DFT results

Q: What does rev-vdW-DF2//r2SCAN+rVV10 give for the removal of one surface atom as SrF2(g) on rearranged form of hydroxylated tetragonal SrTiO3(001), SrO-ended, with OH that bridge two Sr and lattice OH, after replacing 6.6 OH per nm² by F (1.21 nm² cell) (remark: not checked against measurements; an upper bound)?
A: The ΔE_rem (minimum over sites found, any ligands supplied by the surface) is 3.92 eV.

Task: estimate the r2SCAN+rVV10 result for the removal of one surface atom as GeCl(g) on Ge(100)-(2×1) with mixed OH/H termination (one OH and one H on every dimer, all OH on a common side of the row) in which 3.1 OH/nm² have been swapped for Cl (1.28 nm² slab cell) (remark: not checked against measurements; an upper bound).
Answer: ΔE_rem (minimum over sites found, any ligands supplied by the surface) 5.08 eV

Task: estimate the r2SCAN+rVV10 result for the removal of one surface atom as AlI(g) on I-adsorbed Al(100) (θ = 0.8 I/nm², initially adsorbate-free surface) (1.27 nm² slab cell) (remark: not checked against measurements; an upper bound).
Answer: ΔE_rem (minimum over sites found, any ligands supplied by the surface) 2.66 eV

Task: estimate the RPBE//r2SCAN+rVV10 result for the removal of one surface atom as CCl2(g) on initially bare diamond(100), with symmetric dimers (2×1), after adsorbing 4.0 HCl per nm² (1.01 nm² slab cell) (remark: not checked against measurements; an upper bound; r2SCAN+rVV10's magnetism here may be an artefact).
Answer: ΔE_rem (minimum over sites found, any ligands supplied by the surface) 7.85 eV

Q: What does RPBE//r2SCAN+rVV10 give for the removal of one surface atom as CF4(g) on F-covered 4H-SiC(11-20) (bare starting surface, 18.6 F nm⁻²) (1.07 nm² slab cell) (remark: not checked against measurements; a rebuilt layer, which a real surface needn't reach; an upper bound)?
A: The ΔE_rem (minimum over sites found, any ligands supplied by the surface) is 5.25 eV.

Q: What does rev-vdW-DF2//r2SCAN+rVV10 give for the removal of one surface atom as SiCl3(g) on initially bare Si0.5Ge0.5(100), with buckled dimers (p(2×2)), after adsorbing 9.8 Cl per nm² (1.23 nm² cell) (remark: not checked against measurements; a rebuilt layer, which a real surface needn't reach; an upper bound; one random arrangement of the alloy)?
A: The ΔE_rem (minimum over sites found, any ligands supplied by the surface) is 2.21 eV.